Compound, Space group, Case, Method, Result
L12 NbRu3, -, (221)-oriented surface, GGA-PBE, surface energy 2.51 J/m²
hexagonal LiBaBi, "P6_3/mmc, hexagonal", -, HSE06+D3, calculated minimum vertical gap between the valence and conduction bands 1.12 eV; ρ_calc 6.33 g/cm3; energy relative to competing phases 13 meV per atom